Calculations on the complex formed by a missing O atom and an In substitutional on Hf in baddeleyite-type hafnia (O site with 3 Hf ligands, mean bond length 2.08 Å, net spin moment 1 μB when the charge is 0 and 0 μB when it is -1) with DFT-HSE06 (remark: one charge is never the lowest (negative U); one vibration describes it poorly; the host also self-traps holes; such barriers missed their lab check, and real ones can be far lower) yield a height of the crossing point above the initial-state minimum in the configuration coordinate diagram, hole capture at q = -1 of 1.00 eV and a hole capture barrier from Marcus theory (initial charge state -1) of 0.53 eV.
With DFT-r2SCAN, we obtain for interstitial Fe in α-quartz SiO2 (P3221) (net spin 3 μB at charge -1 and 2 μB at charge -2, in a metastable form at charge -1) (remark: such barriers missed their lab check, and real ones can be far lower) a classical barrier for electron capture at charge state -1 (configuration-coordinate diagram) of 0.01 eV and an activation barrier for capture of an electron at charge -1, Marcus model of 0.01 eV.
With DFT-r2SCAN, we obtain for the complex formed by a missing N atom and a Si antisite on the N site in beta-silicon nitride (at N sites with 3 Si neighbors (average 1.73 Å) and 3 Si neighbors (average 1.74 Å), spin moment 1 μB in the +1 charge state and 0 μB in the 0 charge state, with the 0 charge state in a metastable structure) (remark: from an extrapolated curve; such barriers missed their lab check, and real ones can be far lower) a height of the crossing point above the initial-state minimum in the configuration coordinate diagram, hole capture at q = 0 of 0.11 eV.
With DFT-HSE06, we obtain for the complex formed by H at an interstitial site and a C antisite on the Si site in 4H-silicon carbide (quasi-cubic Si site, spin moment 1 μB in charge state 0 and 0 μB in charge state -1) (remark: such barriers missed their lab check, and real ones can be far lower) a classical barrier for electron capture at charge state 0 (configuration-coordinate diagram) of 0.02 eV, an activation barrier for capture of an electron at charge 0, Marcus model of 0.00 eV and a hole capture barrier from Marcus theory (initial charge state -1) of 1.55 eV.